| Formula | Symmetry | Theory | Orbital-resolved DOS at EF for Fe 3d (eV⁻¹ per Fe atom) | Orbital-resolved DOS at EF for Ir 5d (eV⁻¹ per Ir atom) |
|---|---|---|---|---|
| FeIr3 | P4/mmm | r²SCAN | 0.55 | 0.71 |